Computed values

isolated system of one neutral silver atom and one neutral lanthanum atom, lowest electronic state found, head-on collision, vs. center-of-mass energy by scalar-relativistic ωB97M-V (remark: not checked against measurements) -> distance of closest approach (at 1 eV) 2.169 Å, distance of closest approach (at 3 eV) 2.009 Å, distance of closest approach (at 10 eV) 1.754 Å, distance of closest approach (at 30 eV) 1.497 Å, distance of closest approach (at 100 eV) 1.218 Å, distance of closest approach (at 300 eV) 0.981 Å
third transition state in the aqueous cleavage of the Ge-N bond of Ge(OH)3-NHGeH3 (a cluster model of germanium oxynitride) by F⁻, 3 further explicit waters, etchant at 1 mol/L, associative path; at this point: H transfer by B3LYP-D4/C-PCM -> Ge-N distance (bond to the leaving group) 2.063 Å, magnitude of the imaginary frequency 840 cm-1